Within HISS + transition-state theory with r2SCAN prefactors, an extra H atom placed interstitially in amorphous In-Ga-Sn-Zn oxide with In:Ga:Sn:Zn = 2:1:1:2 (remark: a learned potential made the glass; the activation energy is too high, to judge by measurements on In-Ga-Zn oxides) is found to have a standard deviation over samples of Ea for defect diffusion, charge state +1, T from 100 to 400 °C of 0.22 eV.
H_i defect in amorphous In-Sn oxide, cation ratio In:Sn = 5:1 was studied in HISS + transition-state theory with r2SCAN prefactors (remark: a learned potential made the glass; the activation energy is too high, to judge by measurements on In-Ga-Zn oxides), where its standard deviation over samples of Ea for defect diffusion, charge state +1, T from 100 to 400 °C equals 0.08 eV.